[optB86b-vdW] ZrS2-supported HfSSe layer (S-Hf-Se bottom to top) in AbC BcA registry, stacking sequence read from the bottom up, capital letters denote anions, lattice-matched by strain (remark: not checked against measurements): potential step (top vacuum minus bottom vacuum) = 8.5 mV, in-plane rigid-layer mode frequency = 10.7 cm-1, layer-breathing phonon frequency with the layers treated as rigid = 33.4 cm-1
[HSE06-D3(BJ) on r2SCAN+rVV10 geometries] van der Waals heterobilayer of ZnBr2 (CdI2 structure) on SnSe2, antiparallel, in AbC BaC stacking, stacking sequence read from the bottom up, capital letters denote anions, lattice-matched by strain (remark: not checked against measurements): potential step (top vacuum minus bottom vacuum) = 76.1 mV
[rev-vdW-DF2] bilayer of BiTeI (Te-Bi-I from the bottom) in AbC AcB stacking, stacking listed bottom to top, anions in uppercase (remark: not checked against measurements): potential step (top vacuum minus bottom vacuum) = -767.0 mV, in-plane rigid-layer mode frequency = 11.2 cm-1, layer-breathing phonon frequency with the layers treated as rigid = 21.6 cm-1
[optB86b-vdW] bilayer of GaSe-type GaInSe2 (Se-Ga-In-Se from the bottom) on SnSe2 in AbC BaaB stacking, stacking sequence read from the bottom up, capital letters denote anions, lattice-matched by strain (remark: not checked against measurements): potential step (top vacuum minus bottom vacuum) = -207.6 mV, in-plane rigid-layer mode frequency = 14.3 cm-1, layer-breathing phonon frequency with the layers treated as rigid = 24.3 cm-1